When triclinic Ga1 Se2 [P1̄] is calculated with r²SCAN+rVV10, the in-plane m_e* is 1.1 m₀, the density-of-states mass of conduction electrons is 1.5 m₀, the N_C (300 K) is 4.8e+19 cm^-3, the energy separation between the two lowest conduction bands is 0.26 eV, the hole effective mass m_h* is 1.6 m₀ and the hole eff. mass (in-plane) is 2.1 m₀. When monoclinic Ca6 Co5 O15 [C2] is calculated with r²SCAN+U, the J_s is 0.040 T.